{"formula": "PbInIO6", "sg": "P312", "xc": "r²SCAN shifted to the HSE06 gap", "photon energy at which the direct absorption coefficient reaches 1 μm⁻¹ [eV]": 3.44, "calculated onset energy in excess of the band gap E_g [eV]": 0.38, "photon energy at which the direct absorption coefficient reaches 10 μm⁻¹ [eV]": 3.77, "direct optical absorption coefficient α at λ = 589 nm [per μm]": 0.00, "η_max of an ideal 0.5 μm thick solar cell (direct transitions only) [%]": 1.3}
{"formula": "KHg(SCN)₃", "sg": "#11", "xc": "r²SCAN shifted to the HSE06 gap", "photon energy at which the direct absorption coefficient reaches 1 μm⁻¹ [eV]": 3.23, "calculated onset energy in excess of the band gap E_g [eV]": 0.14, "photon energy at which the direct absorption coefficient reaches 10 μm⁻¹ [eV]": 4.07, "direct optical absorption coefficient α at λ = 589 nm [per μm]": 0.00, "η_max of an ideal 0.5 μm thick solar cell (direct transitions only) [%]": 2.6}
{"formula": "RaIF", "sg": "#129", "xc": "r²SCAN+rVV10 shifted to the HSE06 gap", "photon energy at which the direct absorption coefficient reaches 1 μm⁻¹ [eV]": 5.61, "calculated onset energy in excess of the band gap E_g [eV]": 0.41, "photon energy at which the direct absorption coefficient reaches 10 μm⁻¹ [eV]": 6.13, "direct optical absorption coefficient α at λ = 589 nm [per μm]": 0.00, "η_max of an ideal 0.5 μm thick solar cell (direct transitions only) [%]": 0.0}
{"formula": "LaAlS₃", "sg": "#33", "xc": "r²SCAN shifted to the HSE06 gap", "photon energy at which the direct absorption coefficient reaches 1 μm⁻¹ [eV]": 3.79, "calculated onset energy in excess of the band gap E_g [eV]": 0.35, "photon energy at which the direct absorption coefficient reaches 10 μm⁻¹ [eV]": 4.10, "direct optical absorption coefficient α at λ = 589 nm [per μm]": 0.00, "η_max of an ideal 0.5 μm thick solar cell (direct transitions only) [%]": 0.6}
{"formula": "KBaNpO₄", "sg": "#107", "xc": "r²SCAN shifted to the HSE06 gap", "photon energy at which the direct absorption coefficient reaches 1 μm⁻¹ [eV]": 3.24, "calculated onset energy in excess of the band gap E_g [eV]": 0.64, "photon energy at which the direct absorption coefficient reaches 10 μm⁻¹ [eV]": 5.59, "direct optical absorption coefficient α at λ = 589 nm [per μm]": 0.00, "η_max of an ideal 0.5 μm thick solar cell (direct transitions only) [%]": 1.9}
{"formula": "KPaBr₅", "sg": "#15", "xc": "r²SCAN+rVV10 shifted to the HSE06 gap", "photon energy at which the direct absorption coefficient reaches 1 μm⁻¹ [eV]": 4.44, "calculated onset energy in excess of the band gap E_g [eV]": 1.21, "photon energy at which the direct absorption coefficient reaches 10 μm⁻¹ [eV]": 5.78, "direct optical absorption coefficient α at λ = 589 nm [per μm]": 0.00, "η_max of an ideal 0.5 μm thick solar cell (direct transitions only) [%]": 0.2}
{"formula": "InAlF₆", "sg": "#12", "xc": "r²SCAN+rVV10 shifted to the HSE06 gap", "photon energy at which the direct absorption coefficient reaches 1 μm⁻¹ [eV]": 7.46, "calculated onset energy in excess of the band gap E_g [eV]": 0.14, "photon energy at which the direct absorption coefficient reaches 10 μm⁻¹ [eV]": 8.06, "direct optical absorption coefficient α at λ = 589 nm [per μm]": 0.00, "η_max of an ideal 0.5 μm thick solar cell (direct transitions only) [%]": 0.0}
{"formula": "C13H17FO2", "sg": "C2", "xc": "r²SCAN+rVV10 shifted to the HSE06 gap", "photon energy at which the direct absorption coefficient reaches 1 μm⁻¹ [eV]": 5.26, "calculated onset energy in excess of the band gap E_g [eV]": 0.00, "photon energy at which the direct absorption coefficient reaches 10 μm⁻¹ [eV]": 5.29, "direct optical absorption coefficient α at λ = 589 nm [per μm]": 0.00, "η_max of an ideal 0.5 μm thick solar cell (direct transitions only) [%]": 0.0}